First-principles data

PBEsol on HSE06 geometries gives the complex formed by the oxygen vacancy and a scandium-for-hafnium substitution (VO–ScHf) in ordered Hf0.5Zr0.5O2 in Pc, No. 7 (polar orthorhombic phase, Hf and Zr in alternate (001) planes, charge +2, spin 1/2, on the O site with 2 Hf and 1 Zr at a mean 2.11 Å, about C1 symmetry, nucleus: Zr with 7 O at 2.09 to 2.22 Å, 2.17 Å from the atom with the most spin) (remark: the isotropic part lacks core polarization) a Zr-91 spin-dipolar hyperfine constant A_dip (A∥ = A_iso + 2A_dip) of 0.36 MHz.
r²SCAN on HSE06 geometries predicts that the complex formed by a magnesium-for-zirconium substitution and a germanium-for-zirconium substitution (MgZr–GeZr) in baddeleyite (ZrO2) (charge -1, spin 1/2, about C1 symmetry, nucleus: Zr with 7 O at 2.04 to 2.29 Å, 6.69 Å from the atom with the most spin) (remark: this charge is never the stable one; the isotropic part lacks core polarization; in a test radical the isotropic part was over 25% off the all-electron value) has a Zr-91 spin-dipolar hyperfine constant A_dip (A∥ = A_iso + 2A_dip) of -0.29 MHz.